Simulation summary

Q: What does rev-vdW-DF2 give for CH3CHOH adsorbed on Ru(0001) precovered with 1.3 dmpd per nm² (1.59 nm² cell, dmpd: 2,4-dimethylpentadienyl)?
A: The O–H bond distance in the adsorbate is 0.99 angstrom.

Task: estimate the r²SCAN+rVV10 with HSE06 band edges result for a chlorine interstitial defect (Cl_i) in Mg3CdTe4 (space group P-43m) (an ordered alloy, with the pure elements as reservoirs) (remark: a lower state may be missing; not checked against measurements).
Answer: ΔH_f (E_F = E_VBM + E_g/2) -0.88 eV and favoured charge state with the Fermi energy at the middle of the band gap -1 e

Task: estimate the optB88-vdW on rev-vdW-DF2 geometries result for an ordered monolayer of the alcohol C8H18O (R-OH → RO* + ½ H2, R = octyl) on unmodified aluminum (111) (4.84 molecules per nm², 1 per cell) (remark: not checked against measurements; noisy by about 0.05 eV).
Answer: Φ_bare 4.26 eV

Task: estimate the r²SCAN+rVV10 result for a C atom (in C4H10O2Sb; bonded to 3 H and C; one of 2 alike) of the adsorbed product of the step O-H* + Sb(OEt)3 → O-Sb(OEt)2* + EtOH on (101)-oriented α-cristobalite SiO2 with a single-silanol surface concentration of 4.9 × 10¹⁴ cm⁻² (coverage 0.61 per nm²) (remark: the product may have lower forms).
Answer: C–H bond length 1.09 angstrom, C-C bond distance 1.51 angstrom and height z (z = 0 at the top heavy atom of the adsorbate-free surface) 1.9 angstrom

Task: estimate the PBEsol on HSE06 geometries result for a Si dangling bond (backed by three Si, a model of the Pb1 centre) with Al in place of the Si (charge 0; 0.8 Å into the Si from the interface; nearest its centre are Al at 0.0 Å, Si at 2.4 Å and Si at 2.4 Å) in a stack of SiO2 layer on the (001) surface of silicon (remark: atoms' shifts narrowly missed their lab check; one small model of the interface).
Answer: defect-induced initial-state Si 2p binding-energy shift averaged over 2 atoms 2.4 Å from the defect center -0.27 eV, initial-state Si 2p BE with the defect minus that without it, for one atom 2.5 Å from the defect center -0.19 eV, initial-state Si 2p BE with the defect minus that without it, for one atom 3.3 Å from the defect center 0.12 eV, defect-induced initial-state O 1s binding-energy shift averaged over 2 atoms 3.4 Å from the defect center -0.01 eV, initial-state Si 2p BE with the defect minus that without it, for one atom 3.4 Å from the defect center 0.12 eV and defect-induced O 1s core-level binding energy shift (initial-state approximation, mean of 2 atoms at 3.6 Å from the defect centre, lower-valued of 2 groups there) 0.03 eV

Q: What does TASK give for interstitial H near the interface of GeO2 on Ge(001) (0.1 Å into the Ge from interface 2, bonded to 1 O at charge +1, bonded to 1 O at charge -1) (remark: one site in one model; shallow levels aren't counted; the H stays a proton, with its electrons on the stack's own atoms)?
A: The q(E_F = E_VBM), Ge is 1 e and the thermodynamically stable charge state for E_F at the Ge CBM is -1 e.

Q: What does PBEsol on r²SCAN+rVV10 geometries give for a free-standing (001) slab of antipolar orthorhombic (Pbca) HfO2 with 6 cation layers (indexed on a 10.0 × 5.2 × 5.0 Å cell, with 5 H2O taken up on each face per 52 Å² cell) (remark: the same calculation in r2SCAN+rVV10 missed its lab check; the bare film is only metastable)?
A: The ΔE per adsorbed H2O with respect to the clean film (negative when adsorption is favored) is -1.361 eV.

Task: estimate the r²SCAN on a learned potential's geometries result for an additional Cl atom in a-Al60Ti40 (mean over cells) (remark: a learned potential made the glass; too high, as those sites weren't relaxed in DFT).
Answer: median relative energy of the remaining sites above the ground-state site 1.93 eV

Task: estimate the ωB97M-V/SMD//B3LYP-D4 result for the Si–N bond-breaking reaction between HF2⁻ and a cluster mimicking silicon nitride (Si(NHSiH3)(OH)2-NHSiH3) under aqueous conditions (3 further explicit waters, etchant at 1 mol/L, associative path) (remark: this method missed its lab check; ωB97M-V's Si-N barriers are far below those from measured etch rates).
Answer: ZPE part of the Gibbs barrier (25 °C) 13.8 kJ mol⁻¹, thermal enthalpy term in the activation free energy at 25 °C -7.1 kJ mol⁻¹ and ΔG‡ − ΔH‡ at 25 °C (entropic term, −TΔS‡) 70.8 kJ mol⁻¹

Task: estimate the RPBE//r²SCAN+rVV10 result for the reaction Si2H5* → SiH(SiH3)* + H* (decomposition of an adsorbed fragment; the group's H moves to a surface Ge atom that is bonded to its site, and its Si atom bonds to a surface Ge atom that is bonded to its site) at neighbouring atoms of two dimers in one row (Ge-Si2H5 and Ge-H) on otherwise clean Ge(001)-2×1 (2.56 nm² cell) (remark: not checked against measurements).
Answer: E_rxn to the product, at the best site located 0.29 eV

Q: What does r²SCAN with a full core hole give for an O atom (neighbours Zn at 1.93 Å (which has 4 O), In at 2.05 Å (5 O), In at 2.13 Å (6 O)) in amorphous oxide of In and Zn in the atomic ratio 5:1 (defect-free, quenched sample 5, 1 eV broadening, energy scale calibrated to ZnO's measured peak) (remark: such values missed their lab check; a learned potential made the glass)?
A: The O K-edge absorption onset at a cross section of 0.25 Mb is 531.36 eV, the centre of gravity of the oxygen K-edge X-ray absorption spectrum over 528–548 eV is 538.02 eV, the X-ray absorption peak energy E_p (O K edge, 1st of 4 peaks) is 534.5 eV, the absorption peak position E_peak at the O K edge (peak 2 of 4) is 536.2 eV, the energy position of peak 3 of 4 in the O K-edge absorption spectrum is 537.6 eV and the energy of the 4th of 4 peaks in the oxygen K-edge X-ray absorption spectrum is 540.4 eV.

Q: What does detailed balance with unit sticking on r²SCAN+rVV10//rev-vdW-DF2 give for CH3CHCHN(CH3)CH3 adsorbed on Ni/Si-terminated NiSi(010) (axes b < a < c) (remark: the same calculation in rev-vdW-DF2 missed its lab check on binding energies)?
A: The log10 of the desorption rate constant in s⁻¹ at 200 °C is -5.0, the log10 of the desorption rate constant in s⁻¹ at 300 °C is -0.7 and the log10 of the desorption rate constant in s⁻¹ at 400 °C is 2.3.

Q: What does rev-vdW-DF2//r²SCAN+rVV10 give for the etch step (*Si)SiH3 + *Ge-H → *Si-*Ge + SiH4(g) (SiH4 leaving, with a neighbour's H; once the site has reacted with 2 H2) on H-covered Si0.5Ge0.5(100) surface (2×1, 1 H on each dimer atom) (at the Si that starts bonded to H at 1.48, H at 1.49, H at 1.49 and Si at 2.35 Å, whose 2.35 Å bond breaks, 1.22 nm² cell) (remark: r2SCAN+rVV10 missed its lab check on barriers; a lower path may exist; one random arrangement of the alloy)?
A: The activation energy E_a is 1.92 eV and the overall energy barrier (largest increase from any state to a subsequent one, including desorption) is 1.92 eV.

Q: What does rev-vdW-DF2 give for the C(CH3)CH2CH2CH2CH ring adsorbed on Ir(100)?
A: The shortest C-Ir distance (adsorbate C, surface Ir) is 2.13 angstrom, the d_max(C-C) within the adsorbate is 1.54 angstrom and the largest C-H bond length inside the adsorbate is 1.15 angstrom.

Q: What does r2SCAN meta-GGA give for near-interface H interstitial in the o-Hf0.5Zr0.5O2(100)/a-Al2O3 stack (1.4 Å into the orthorhombic Hf0.5Zr0.5O2 from interface 1, bonded to 1 O + 1 Zr at charge +1, bonded to 2 Hf + 1 Zr at charge -2) (remark: one site in one model; shallow levels aren't counted)?
A: The stable charge q for E_F at the VBM of orthorhombic Hf0.5Zr0.5O2 is 1 e and the lowest-formation-energy charge state at the CBM of orthorhombic Hf0.5Zr0.5O2 is -1 e.

Q: What does optB88-vdW//rev-vdW-DF2 give for the reaction Ru(CO)4* → Ru(CO)3* + CO* on Al-terminated RuAl(100) precovered with 7.4 CO per nm² (1.07 nm² cell) (remark: the same calculation in rev-vdW-DF2 missed its lab check on clean surfaces' barriers; an adsorbed state may be short-lived)?
A: The activation barrier relative to the adsorbed reactant is 0.13 eV.

Q: What does GGA-PBEsol give for Ba-Mo co-doped Pbcn HfO2 (6.25 cat.% Ba, 6.25 cat.% Mo) (stress-free, one quasi-random Hf28Ba2Mo2O64 cell) (remark: not checked against measurements)?
A: The pseudocubic lattice parameter, shortest axis is 4.984 angstrom, the intermediate-length cell edge in the pseudocubic setting is 5.168 angstrom and the largest pseudocubic lattice parameter is 5.668 angstrom.

Q: What does r2SCAN meta-GGA give for planar-constrained hexagonal h-ZnS with 25% of the cations replaced by Mg (stress-free, one quasi-random Zn36Mg12S48 cell) (remark: not checked against measurements)?
A: The a lattice parameter is 4.028 angstrom and the c is 5.735 angstrom.

Task: estimate the r2SCAN meta-GGA result for a recoiling Al atom in AlSb (space group F-43m) (bonded to 4 Sb, 144-atom cell at 0 K, kicked about 3° off [100], 53° from pointing at a bonded neighbour, on a line that passes 2.0 Å from the Sb atom 4.7 Å ahead, one trajectory after a recoil of 14.3 eV) (remark: not checked against measurements).
Answer: trajectory maximum of E_pot − E_pot(perfect crystal) 11.73 eV

Q: What does GGA-PBEsol give for Sr on Si's site in beta-Si3N4 (space group P63/m) (charge -2, Sr relaxed off the site, like an interstitial beside a vacancy) (remark: its small supercell probably lowers the symmetry)?
A: The d(Sr–N) for the nearest N atom among the neighbours of Sr and of its original site is 2.34 angstrom, the Sr–N stretching force constant for the nearest N among the neighbors of Sr and of its initial site is 5.8 eV/Å², the length of each of the 2nd through 3rd shortest Sr–N contacts, counting neighbors of Sr and of its unrelaxed position is 2.46 angstrom, the k_stretch(Sr–N) for the 2nd–3rd nearest N neighbouring Sr or its starting site is 2.9 eV/Å², the d(Sr–N) for the 4th closest N atom among the neighbours of Sr and of its initial site is 2.51 angstrom and the k_stretch(Sr–N) for the 4th closest N to Sr among those adjacent to it or to its initial site is 2.7 eV/Å².

Q: What does HSE06 (relaxed in HSE06) give for O_i in a-In-Ga-Zn-O (In:Ga:Zn = 2:1:2) (at a site where it rests at charge 0 as a peroxide ion, with O bonded to Ga at 1.88 Å, In at 2.24 Å, and O bonded to In at 2.19 Å, In at 2.24 Å) (remark: a learned potential made the glass; not checked against measurements, and a related check on crystals missed; one site in one model; includes a lasting rearrangement of the glass; a lower form of another sort isn't counted)?
A: The correlation energy U is -0.98 eV.

Q: What does r²SCAN with HSE06 band edges give for Nb on B's site in cubic BAs (space group F-43m) (in the growth that favours it most, with chemical potentials relative to the elements of -1.86 eV for Nb and -0.24 eV for B) (remark: the defect may not keep this charge in a larger cell; not checked against measurements)?
A: The formation energy at the VBM for charge state -3 is 12.02 eV.

Task: estimate the PBEsol on rescaled r²SCAN geometries result for decohesion between adjacent (001) planes in TiGe2 (space group Fddd) (C54 structure, axes b < a < c, cut between atomic planes 2.19 Å apart, with Ti and Ge outermost on both sides, reconstructed in a cell of 5.04 × 8.63 Å) (remark: not checked against measurements; the slab may have begun to change phase, so it may depend on the thickness).
Answer: relaxed cleavage energy (sum over both faces, most stable structure found in r2SCAN) 3.70 J/m^2

Task: estimate the r2SCAN meta-GGA result for Fe on Hf's site in HfZrO4 (space group Pc) (net spin 5 μB at charge +1 and 6 μB at charge 0) (remark: the same atoms are lower as another defect; the spin is unsure).
Answer: mass-weighted atomic displacement between the relaxed +1 and 0 charge states 2.76 amu^½ Å and largest atomic displacement between the +1 and 0 charge states 0.22 angstrom